DFT results

ScAl3B2N6 (Cm)
functional: GGA-PBEsol
avg. NN distance at the Sc site (5 neighbors): 2.165 Å

Sc3GaAlN5 (Cm)
functional: GGA-PBEsol
avg. NN distance at the Sc site (5 neighbors): 2.199 Å